## As2 C1 Ge1 Te5 [P3m1, no. 156]
rev-vdW-DF2 results
lattice constant a: 3.994 Å
lattice constant c: 16.29 Å
density: 6.435 g/cm³
mean distance to the nearest neighbour: 2.754 Å